At the r2SCAN level, the (110) surface plane of tetragonal intermetallic Fe4Rh5Zn (space group P4/mmm) (t_film = 4.2 Å) shows a ⟨d_NN⟩ of 2.493 Å, a film thickness t from the outermost nuclear positions of 2.328 Å and a shortest interatomic distance of 2.461 Å.
At the r2SCAN level, a neutral Pt-on-Pd antisite in ScPtPd2 (space group P4/mmm) (32-atom cell) shows a D(E) averaged from about 0.4 eV below to about 0.4 eV above E_F of 0.665 states/eV per atom.
At the HSE06 level, the (001) surface plane of orthorhombic rubidium permanganate (RbMnO4) (space group Pnma) (t_film = 11.4 Å) shows a surface energy per unit area of 0.10 J m-2.
At the r2SCAN level, Ba2Pt3CuGe4 (space group C222) shows a D(E) averaged from about 0.4 eV below to about 0.4 eV above E_F of 0.479 states/eV per atom.
At the PBEsol level, a substitutional Ba impurity at the Sr site (Ba_Sr) in monoclinic strontium zinc fluoride (SrZnF4) (space group C2/c) (1/4 substitution) (remark: doubtful) shows a substitution energy E_sub of 0.22 eV.
At the r2SCAN+D3(BJ) level, the (001) surface of LaPd4Sn6 (space group I-42m) (15.0 Å film) shows a work function of 4.36 eV.
At the sX-LDA level, the (110) surface of Rb2PtH6 (space group Fm-3m) (8.9 Å film) shows a CBM depth below vacuum of 1.73 eV.
At the PBEsol level, a substitutional Ag impurity at the Hg site (Ag_Hg) (site 2 of 4) in triclinic magnesium cadmium mercury telluride (MgCd2Hg4Te7) (space group P1) (1/8 substitution) shows a calculated electronic gap between occupied and empty levels of 0.000 eV.